Computed values

Be$_4$Se$_3$O [P$\bar{4}$3m, no. 215] was studied in DFT-HSE06, where its calculated bandgap equals 2.47 eV.